compound	symmetry	system	theory	remark	result
Bi$_5$HfLa$_3$	P6$_3$/mcm, No. 193	Zr$_{La}$, 1/12 substitution	optPBE-vdW	doubtful	near-Fermi-level density of states (DOS, window half-width ≈ 0.4 eV) 0.377 states/eV per atom
GaMg$_2$	P6$_3$/mmc, No. 194	Li$_{Mg}$, 1/36 substitution	r2SCAN+D3(BJ)-ATM	doubtful	substitution energy E$_{sub}$ -0.19 eV